Formula; Space group; Method; Result
LiBSiS4; I-4; GGA-PBEsol; "mh* (harmonic average over directions) 0.611 mₑ; polycrystalline shear modulus in the Voigt-Reuss-Hill approximation 25.12 GPa; Hill Young's modulus EH 64.18 GPa; C11 82.46 GPa; C12 17.22 GPa"
LuHBr2; P63/mmc; vdW-DF-C09; "mh* (harmonic average over directions) 0.858 mₑ; polycrystalline shear modulus in the Voigt-Reuss-Hill approximation 22.00 GPa; Hill Young's modulus EH 54.59 GPa; C11 115.6 GPa; C12 27.78 GPa"
scandium aluminum nitride Sc4AlN5; #87; r2SCAN+rVV10; mh* (harmonic average over directions) 0.386 mₑ
GaAl4P5; I-4m2; GGA-PBEsol; "mh* (harmonic average over directions) 0.318 mₑ; polycrystalline shear modulus in the Voigt-Reuss-Hill approximation 47.01 GPa; Hill Young's modulus EH 119.4 GPa; C11 158.7 GPa; C12 36.13 GPa"